{"formula": "KMnVF6", "sg": "P312", "xc": "PBEsol", "lowest optical phonon at the zone centre (negative if imaginary) [cm⁻¹]": -555.0}